compound	symmetry	system	functional	result
orthorhombic Pb2InVO6	Pmm2	ε_biax = +1% in the (001) plane	DFT-LDA	elastic strain energy 1.442 meV/atom; mean in-plane stress σ_∥ (positive = tensile) 1.632 GPa
monoclinic divanadium hydride	C2/m	ε_biax = -3% in the (001) plane	PET-MAD-S 1.6 (machine-learned potential)	elastic strain energy 12.31 meV/atom; mean in-plane stress σ_∥ (positive = tensile) -7.202 GPa
β-NaFeO2-type magnesium silicon nitride	-	[100] axis strained uniaxially by +1%	SevenNet-0 (machine-learned potential)	elastic strain energy 0.751 meV/atom; uniaxial tensile stress (negative in compression) 2.235 GPa
tetragonal Cr5B3	I4/mcm	[001] axis strained uniaxially by -3.6%	PET-OMAD-S (machine-learned potential)	elastic strain energy 15.58 meV/atom; uniaxial tensile stress (negative in compression) -16.41 GPa